{"compound": "monoclinic Os3Sb2As4", "space_group": "P21", "method": "r2SCAN", "V/N [Å³/atom]": 19}
{"compound": "cubic Cs2MgSn4", "space_group": "F-43m", "method": "r2SCAN", "mass per unit volume [g/cm³]": 4.35, "energy relative to the most stable decomposition products [meV per atom]": 68, "energy of cohesion [eV per atom]": 2.53}
{"compound": "orthorhombic K2Mn4SnTe3", "space_group": "Amm2", "method": "r2SCAN", "formation energy from the elements [eV per atom]": -0.6}
{"compound": "cubic KAgPtF6", "space_group": "F-43m", "method": "r2SCAN", "formation energy from the elements [eV per atom]": -1.9}
{"compound": "La2AgIn", "space_group": "P4/mmm", "method": "r2SCAN", "net spin moment [μB/atom]": 0.1}
{"compound": "tetragonal Cr4Pt3Ge", "space_group": "I4/mmm", "method": "PBE", "maximum local magnetic moment [μB]": 2.74, "magnetisation μ0M [T]": 0.00, "absolute value of the spin polarization at EF [%]": 0.0, "magnetic energy difference ΔE = E_other − EFM (lowest-energy other order) [meV per magnetic atom]": -404}
{"compound": "monoclinic Ag2PaF7", "space_group": "C2/c", "method": "r2SCAN with spin-orbit coupling", "r²SCAN spin-splitting energy ΔE at the VBM [meV]": 0.000, "Rashba parameter at the VBM (r2SCAN) [eV Å]": 0.00, "conduction-band-edge spin splitting calculated with r²SCAN [meV]": 0.000, "αR (CBM, r2SCAN) [eV Å]": 0.00, "valley splitting energy at the top of the valence band with the r2SCAN meta-GGA [meV]": 0.000}
{"compound": "hexagonal CoSe", "method": "r2SCAN", "maximum local magnetic moment [μB]": 1.53, "magnetisation μ0M [T]": 0.53, "absolute value of the spin polarization at EF [%]": 6, "magnetic energy difference ΔE = E_other − EFM (lowest-energy other order) [meV per magnetic atom]": 7}
{"compound": "orthorhombic Sc3Mg2ZrSi4", "space_group": "Amm2", "method": "r2SCAN", "formation energy from the elements [eV per atom]": -0.7}
{"compound": "monoclinic Cs5(O2)F5", "space_group": "C2/m", "method": "HSE06+D3", "formation energy from the elements [eV per atom]": -2.3}
{"compound": "Mg2MnCo3", "space_group": "P63/mmc", "method": "PBE", "mass per unit volume [g/cm³]": 5.80, "energy relative to the most stable decomposition products [meV per atom]": 28, "energy of cohesion [eV per atom]": 3.66, "D(EF) [per eV per atom]": 0.98}
{"compound": "CaAl2Si2-type BaCd2As2", "method": "r2SCAN", "net spin moment [μB/atom]": 0.0}